{"formula": "Sn3Pb", "sg": "Pm-3m, No. 221", "xc": "PET-OMAD-S (machine-learned potential)", "bulk modulus B_0 [GPa]": 51}
{"formula": "KO2Cl", "sg": "C2/c", "xc": "MACE-MPA-0 (machine-learned potential)", "remark": "doubtful: the cell is unstable against strain in DFT", "bulk modulus B_0 [GPa]": 15}
{"formula": "SrCaSi", "sg": "F-43m, No. 216", "xc": "PET-OMat-S (machine-learned potential)", "bulk modulus B_0 [GPa]": 32}
{"formula": "HgIn4As4Te", "sg": "R3m, No. 160", "xc": "SevenNet-l3i5+D3(BJ) (machine-learned potential)", "bulk modulus B_0 [GPa]": 50}
{"formula": "BaMgAl3", "sg": "I-4m2, No. 119", "xc": "HISS", "bulk modulus B_0 [GPa]": 49}
{"formula": "ZrTe4", "sg": "P4/mcc", "xc": "DFT (r2SCAN)", "bulk modulus B_0 [GPa]": 28}
{"formula": "Fr2AgCl5", "sg": "P4/mmm, No. 123", "xc": "DFT (PBEsol)", "bulk modulus B_0 [GPa]": 12}
{"formula": "ScTaO4", "sg": "I-4m2, No. 119", "xc": "DFT (PBEsol)", "bulk modulus B_0 [GPa]": 177}
{"formula": "GaN", "sg": "Cmc2_1, No. 36", "xc": "DFT (r2SCAN)", "bulk modulus B_0 [GPa]": 196, "lab value": "GaN (P63mc): bulk modulus = 200 GPa"}
{"formula": "MoCr5", "sg": "C2/m", "xc": "DFT (PBEsol)", "bulk modulus B_0 [GPa]": 277}
{"formula": "AgAuNi10", "sg": "C2/m, No. 12", "xc": "EAM (force field)", "bulk modulus B_0 [GPa]": 143}
{"formula": "BeCd2HgTe4", "sg": "I-42m, No. 121", "xc": "PET-OMat-S (machine-learned potential)", "bulk modulus B_0 [GPa]": 39}
{"formula": "Li2AgPSe3S", "sg": "Cm", "xc": "DFT (PBEsol)", "bulk modulus B_0 [GPa]": 35}
{"formula": "AlNi3Pt4", "sg": "I4/mmm, No. 139", "xc": "EAM (force field)", "bulk modulus B_0 [GPa]": 204}
{"formula": "AlRuAs", "sg": "P4/nmm, No. 129", "xc": "DFT (PBEsol)", "bulk modulus B_0 [GPa]": 148}
{"formula": "AgInSnS4", "sg": "I-4, No. 82", "xc": "DFT (PBEsol)", "bulk modulus B_0 [GPa]": 29}